Simulation summary

[r²SCAN+D3(BJ)] antimony phosphide (space group P-1), neutral P interstitial, 36-atom cell, Sb-rich (remark: doubtful: it includes the strain energy of another functional's geometry): formation energy = 0.6 eV
[GGA-PBEsol] quadruple perovskite CdCu3Fe4O12, neutral Fe vacancy, 40-atom cell, from the pure elements (remark: doubtful): formation energy = 4.1 eV
[PBEsol+D3] Li4CdP2 (space group R-3m), neutral P-on-Cd antisite, 28-atom cell, from the pure elements: formation energy = 0.1 eV
[r²SCAN] Sr2CaMoN4 (space group Pmn21), neutral Sr interstitial, 32-atom cell, from the pure elements: formation energy = 2.2 eV
[GGA-PBEsol] Sc4CoSb (space group C2/c), neutral Sc-on-Sb antisite, 24-atom cell, from the pure elements: formation energy = 3.2 eV
[HSE06+D3(BJ)] PtTaTe5 (space group P2_1/m), neutral Ta vacancy, 28-atom cell, from the pure elements (remark: doubtful: it includes the strain energy of another functional's geometry): formation energy = 3.8 eV
[mBEEF] AlCu2Ca (space group P6_3/mmc), neutral Cu vacancy, 32-atom cell, from the pure elements (remark: doubtful: it includes the strain energy of another functional's geometry): formation energy = 1.1 eV
[r²SCAN+rVV10] Cu3SbSe4 (space group P-43m), neutral Sb on the Se site, 32-atom cell, from the pure elements: formation energy = 1.1 eV
[GGA-PBEsol] Zn2HgS3 (space group Pmm2), neutral Zn vacancy (site 1 of 3), 48-atom cell, from the pure elements: formation energy = 3.5 eV
[rVV10] Re2Mo2S5Te3 (space group Pm), neutral Te vacancy (site 1 of 3), 48-atom cell, from the pure elements: formation energy = 1.0 eV
[PET-OMat-S (machine-learned potential)] SnPbAg2Cl6 (space group R3), neutral Ag on the Cl site (site 2 of 2), 30-atom cell, from the pure elements: formation energy = 2.9 eV
[r²SCAN+D3(BJ)] Sn2TaS2Se4 (space group P3m1), neutral Se on the S site (next to 3 Sn), 36-atom cell, from the pure elements: formation energy = 0.3 eV
[TM] Rh4TiMg3 (space group P4/mmm), neutral Ti on the Mg site (site 2 of 3), 32-atom cell, from the pure elements (remark: doubtful: it includes the strain energy of another functional's geometry): formation energy = -1.6 eV
[r²SCAN+rVV10] Cs2Mn3Se4 (space group Ibam), neutral Se vacancy, 36-atom cell, from the pure elements (remark: not the ground state; doubtful: it includes the strain energy of another functional's geometry): formation energy = 4.0 eV
[TM] Sn2SiGe2 (space group P1), neutral Si vacancy (next to 3 Ge and 1 Sn), 30-atom cell, from the pure elements (remark: doubtful: it includes the strain energy of another functional's geometry): formation energy = 0.6 eV
[HSE] Ni6PtGe (space group P-6m2), neutral H at an interstitial site, 24-atom cell, from the pure elements (remark: doubtful: it includes the strain energy of another functional's geometry): formation energy = 0.0 eV
[PET-OMat-S (machine-learned potential)] ZrAgKF6 (space group P312), neutral H at an interstitial site, 27-atom cell, from the pure elements: formation energy = 0.9 eV
[MS0] AlIn6P5Sb2 (space group P1), neutral O at an interstitial site, 28-atom cell, from the pure elements (remark: doubtful: it includes the strain energy of another functional's geometry): formation energy = -2.9 eV
[r²SCAN+rVV10] TiZrGeSi3 (space group C222_1), neutral Si vacancy (14-fold site), 36-atom cell, from the pure elements (remark: doubtful: it includes the strain energy of another functional's geometry): formation energy = 2.2 eV
[r²SCAN] Mg2STe (space group R3m), neutral S vacancy, 64-atom cell, from the pure elements: formation energy = 4.8 eV
[HSE] W3NbSSe7 (space group Pm), neutral Se on the W site (site 2 of 3), 24-atom cell, from the pure elements (remark: doubtful: it includes the strain energy of another functional's geometry): formation energy = 5.3 eV
[r²SCAN] Cu2AuSiS4 (space group I-42m), neutral Si on the S site, 32-atom cell, from the pure elements: formation energy = 1.8 eV
[r²SCAN] SnTi2Sr3O9 (space group P-3m1), neutral Sn on the Ti site, 30-atom cell, from the pure elements: formation energy = 5.1 eV
[MACE-MPA-0 (machine-learned potential)] Ti3NbO8 (space group Pmm2), neutral Ti vacancy (site 2 of 3), 24-atom cell, from the pure elements: formation energy = 9.7 eV
[r²SCAN+SOC] GaCuPt2 (space group I4/mmm), neutral Ga on the Cu site, 32-atom cell, from the pure elements: formation energy = -0.4 eV
[GGA-PBEsol] CaNi3Si2 (space group P6/mmm), neutral Ni-on-Si antisite, 36-atom cell, from the pure elements: formation energy = 1.3 eV
[OFR2] AuPd9Ta2 (space group P4/mmm), neutral Pd vacancy (site 4 of 4), 24-atom cell, from the pure elements (remark: doubtful: it includes the strain energy of another functional's geometry): formation energy = 2.1 eV
[r²SCAN] YWO4 (space group C2/c), neutral H interstitial, 24-atom cell, from the pure elements: formation energy = 0.2 eV
[AM05] GeSi3 (space group P3m1), neutral Si vacancy (site 3 of 6), 32-atom cell, Ge-rich (remark: doubtful: it includes the strain energy of another functional's geometry): formation energy = 3.3 eV
[r²SCAN] Ga3Cu4ScO8 (space group P2/m), neutral Cu interstitial, 32-atom cell, from the pure elements: formation energy = 3.6 eV
[DFT-LDA] Mo5Ge3C (space group P63/mcm), neutral Ge vacancy, 36-atom cell, from the pure elements (remark: doubtful: it includes the strain energy of another functional's geometry): formation energy = 2.9 eV
[GGA-PBEsol] GaIn3Zn4Ca2 (space group P-4m2), neutral Ca on the In site (5-fold site), 30-atom cell, from the pure elements (remark: doubtful: a reported test of magnetic order or of stability may not show what is said of it): formation energy = 0.4 eV